hydroxylated α-cristobalite SiO2(101) (single silanols, 4.9 OH/nm²), C atom (bonded to H, O and 2 C; one of 3 alike) of intact adsorbed Al(OiPr)3, adsorbed at an areal density of 0.61/nm² | PBEsol ΔSCF on r2SCAN+rVV10 geometries (remark: not checked against measurements) | core-level C 1s binding-energy shift (relative to C bonded to H, O and 2 C in gaseous Al(OiPr)3) -0.40 eV